- MoFe₄Ir in F4̄3m: r2SCAN meta-GGA optical reflectivity R at 450 nm 60 %, optical reflectivity R at 550 nm 63 %, optical reflectivity R at 633 nm 64 %, optical reflectivity R at 650 nm 63 %
- RhPd₆Pt in P4/mmm: r2SCAN meta-GGA C11 253 GPa, C12 174 GPa, C13 169 GPa, C33 252 GPa, C44 94.7 GPa, C66 102 GPa
- CeRh₂O₅ in Pnma: r2SCAN meta-GGA energy above the convex hull 0.0 meV/atom, cohesive energy 5.59 eV/atom, mass density 7.78 g cm⁻³
- LiMo₂O₃(PO₄)₂ in P2₁/m: r2SCAN+U depth of the other spin channel's band edge below the valence band maximum 0.01 eV, opposite-spin conduction band edge above the CBM 0.01 eV